First-principles data

Crystal  Space group  System  Functional  Remark  Formation energy from the elements [eV per atom]
Ti12In2GaSn  P-6m2, hexagonal  -  PET-MAD-S 1.6 (machine-learned potential)  -  -0.3
MgCdZn6O8  Cm  -  SevenNet-0 (machine-learned potential)  -  -1.6
Pb2SiGeO6  Cm  -  DFT-r2SCAN  doubtful: it includes the strain energy of another functional's geometry  -1.6
TiAsI  P3m1, trigonal  free-standing 2D crystal, 1 layer thick  PET-OMat-S (machine-learned potential)  doubtful: it includes the strain energy of another functional's geometry  -0.6
InBiGaAlSb4  I-4, tetragonal  -  PET-MAD-S 1.6 (machine-learned potential)  -  0.0
AuSn2Sb2  Aea2, orthorhombic  -  DFT-PBE  doubtful: it includes the strain energy of another functional's geometry  0.1
Bi3SbSe3Te3  Cm, monoclinic  -  PET-MAD-S 1.6+D3(BJ) (machine-learned potential)  -  -0.3
HfTa2Mo3C6  Pm, monoclinic  -  DFT (LDA)  doubtful: it includes the strain energy of another functional's geometry  -0.4
AuCu2  P-3m1  -  PET-OMat-S (machine-learned potential)  -  0.0
C2Si  P3m1, trigonal  -  PET-MAD-S 1.6 (machine-learned potential)  -  0.2
SiGe2N4  P1, triclinic  -  PET-OMat-S+D3(BJ) (machine-learned potential)  -  -0.6
KLaC2O6  Cm, monoclinic  -  PBE+D4  doubtful: it includes the strain energy of another functional's geometry  -2.2